Calculated properties

Pt<sub>4</sub>AlGa<sub>3</sub> [Im-3m]; PET-OMat-S (machine-learned potential) (remark: doubtful: the cell and its end members may not have kept one structure); excess enthalpy over a mechanical mixture of Pm-3m PtAl and Pm-3m PtGa 10.14 meV/atom